Task: estimate the r2SCAN + SOC result for rhombohedral LaSc₂Fe₉ (space group R-3m).
Answer: orbital moment μL of La for spins parallel to the a axis -0.015 μB

Q: What does r²SCAN give for rhombohedral Ag₃Mn₃VSe₈ (space group R-3m)?
A: The DOS(EF) is 0.37 per eV per atom and the bare electronic specific heat coefficient γ is 12.9 mJ/(mol K²).

Task: estimate the r2SCAN+U result for trigonal AgCuNiF₆ (space group P-31c) (temp. 300 K).
Answer: κ_lat (a axis) 3.2 W m-1 K-1, lattice thermal conductivity κl in the b direction 3.2 W m-1 K-1 and κ_lat (c axis) 1.7 W m-1 K-1

Q: What does r²SCAN give for Sn-119 Moessbauer spectrometry of hexagonal Ce₅AgSn₃ (space group P6₃/mcm)?
A: The ΔEQ(Sn) is 0.29 mm/s, the Vzz(Sn) is -3.47 ×10²¹ V/m² and the quadrupole asymmetry parameter for tin is 0.19.

Task: estimate the r²SCAN result for triclinic BaHg₂TcF₈ (space group P-1).
Answer: Vzz(Hg) -53.3 ×10²¹ V/m² and quadrupole asymmetry parameter for mercury 0.09

Q: What does HSE06 give for the vacancy-Sr pair (Va_O–Sr_La) in rhombohedral perovskite lanthanum aluminum oxide (remark: a level of Sr_La–v_O may be missing)?
A: The magnetic moment (q = +2) is 1 μB.

Task: estimate the r²SCAN result for tetragonal SrRuIrP₂ (space group I-4m2).
Answer: Vzz(Ru) 1.71 ×10²¹ V/m²

Q: What does r2SCAN+rVV10 give for triclinic C₁₉H₁₃N₃ (space group P-1)?
A: The avg. Bader charge (C) is 0.04 e and the avg. Bader charge (H) is 0.05 e.

Q: What does r²SCAN give for rhombohedral Ni₃AuGe₆ (space group R-3m)?
A: The Vzz(Au) is -25.6 ×10²¹ V/m², the quadrupole asymmetry parameter for gold is 0.00, the magnitude of the Au quadrupole coupling constant is 338 MHz and the highest Au NQR frequency is 169 MHz.

Task: estimate the r2SCAN+rVV10 result for Au-197 Moessbauer spectrometry of orthorhombic SrAu₂Bi₄ (space group Cmmm).
Answer: ΔEQ(Au) -1.53 mm/s, Vzz(Au) -14.4 ×10²¹ V/m² and quadrupole asymmetry parameter for gold 0.02

Q: What does r2SCAN with HSE06 band edges give for a native Nb interstitial (Nbᵢ) in T-yttrium niobate?
A: The donor level (0/+) above Ev is 4.38 eV, the donor ionization energy (0/+) is 1.08 eV, the acceptor ionization energy (−/0) is 4.64 eV and the acceptor level (−/0) below Ec is 0.82 eV.

Task: estimate the r²SCAN result for rhombohedral Pd₃AuSb₆Te₂ (space group R-3).
Answer: magnitude of the Au quadrupole coupling constant 31.5 MHz and highest Au NQR frequency 15.7 MHz

Q: What does r²SCAN give for Ir-193 Moessbauer spectrometry of tetragonal BaIrInGe (space group P4/nmm)?
A: The ΔEQ(Ir) is 1.82 mm/s, the Vzz(Ir) is 11.8 ×10²¹ V/m² and the quadrupole asymmetry parameter for iridium is 0.00.

Task: estimate the r²SCAN result for Os-189 Moessbauer spectrometry of hexagonal NaBa₃Os₂O₉ (space group P6₃/mmc).
Answer: quadrupolar coupling constant at the Os nucleus -3.83 mm/s, Vzz(Os) -5.38 ×10²¹ V/m² and quadrupole asymmetry parameter for osmium 0.00

Task: estimate the r²SCAN result for Os-189 Moessbauer spectrometry of trigonal Cs₃RbOs₂O₈ (space group P-3m1).
Answer: quadrupolar coupling constant at the Os nucleus -1.48 mm/s, Vzz(Os) -2.08 ×10²¹ V/m² and quadrupole asymmetry parameter for osmium 0.01

Task: estimate the r2SCAN+U result for orthorhombic europium monosilicide (EuSi) (space group Cmcm).
Answer: Weiss constant θ 92 K

Q: What does r²SCAN give for InAlAs₂ with a Sc₀.₈Ga₀.₂O₁.₅ overlayer (remark: a learned potential made the glass; this method failed its lab check)?
A: The gate dielectric density is 3.927 g/cm3 and the ε∞ of the gate dielectric is 4.002.

Q: What does r²SCAN give for orthorhombic HfTi (space group Cmcm)?
A: The Curie transition temperature is 25 K.

Task: estimate the r2SCAN with HSE06 band edges result for a W-for-Ta substitution (W_Ta) in trigonal barium metatantalate (BaTa₂O₆) (space group P-31m).
Answer: E_ZPL (hole capture, initial charge 0) 3.98 eV, relaxation energy for hole capture in charge state 0 1.05 eV, mean energy of the phonons coupled to hole capture by a centre of charge 0 75 meV, lower bound on the HR factor for hole capture at charge 0 14.1, ΔEb (classical, nonradiative hole capture, q = 0) 2.03 eV and PL band maximum ħω_max for radiative capture of a VBM hole in charge state 0 2.93 eV

Q: What does r2SCAN with HSE06 band edges give for Ge on Sb's site in AgSbF6 (space group Ia-3) (in the growth that favours it most) (remark: further charges may be stable)?
A: The E_form at the VBM (q = 0) is 0.05 eV.

Task: estimate the r2SCAN with hybrid band edges result for amorphous Al2O3 on monolayer WSe2 (remark: a learned potential made the glass; this method failed its lab check).
Answer: ΔEc (Al₂O₃ minus WSe₂) 1.202 eV

Task: estimate the r2SCAN+rVV10 result for rhombohedral AuIrTe₂ (space group R-3m).
Answer: magnitude of the Ir quadrupole coupling constant 323 MHz and highest Ir NQR frequency 161 MHz

Q: What does r2SCAN + SOC give for holes in trigonal HfZr₂Se₆ (space group P-3m1) (remark: The undoped crystal's own electrons and holes change the coefficient by 10 μV/K or more up to 10¹⁸ per cm³ at 600 K and up to 10¹⁹ at 900 K, and the second set's often at heavier doping and lower temperature too. Those values hang on the gap, and on giving electrons and holes the same relaxation time. r2SCAN usually makes a gap too narrow. HSE06 gives these bands a gap of 0.82 eV)?
A: The Seebeck coefficient at 600 K and a carrier concentration of 1e+21 cm⁻³ is 61 μV K⁻¹.

Task: estimate the r²SCAN result for FeCoAl2 (space group P4/mmm).
Answer: lowest plasmon energy ħω_pl 18.69 eV